| crystal | symmetry | method | shear modulus μ [GPa] | E [GPa] |
|---|---|---|---|---|
| Ba$_{4}$ZrNb$_{9}$O$_{18}$ | I4/mmm, tetragonal | r2SCAN | 115 | 286 |
| cesium cobaltinitrite | Fm-3, cubic | r2SCAN+rVV10 | 12 | 32 |
| CuAu-ordered Ga$_{2}$AsP | - | r2SCAN+rVV10 | 53 | 130 |
| Na$_{2}$Ni$_{3}$O$_{5}$ | C2/m, monoclinic | r2SCAN+U+rVV10 | 73 | 188 |
| NdCu₄Ag | F4̄3m | r2SCAN+rVV10 | 41 | 109 |
| LuVO$_{3}$ | Pnma, orthorhombic | r2SCAN | 95 | 246 |
| Ti3MnCo4 | R-3m | r2SCAN | 98 | 245 |
| Cu$_{11}$Ag$_{9}$ | Cm, monoclinic | r2SCAN | 28 | 77 |
| Ti7Ta8PtC16 | P-1 | r2SCAN | 201 | 490 |
| Sc3Ir4Zn | P4/mmm | r2SCAN | 90 | 234 |
| Ca3InV4(PO4)8 | Cm | r2SCAN+U | 58 | 144 |
| Mn4Rh3Ga2 | P-1 | r2SCAN | 61 | 160 |